Simulation summary

Task: estimate the r2SCAN with semicore states result for an In atom (bonded to 5 O at 2.01 to 2.28 Å) in low-density amorphous InGaZnO4 (5.24 g/cm³) (defect-free, quenched sample 4) (remark: such values missed their lab check, which had only other elements; a learned potential made the glass; the sign means little, as η is near 1).
Answer: C_Q (e²qQ/h) of ¹¹⁵In -254 MHz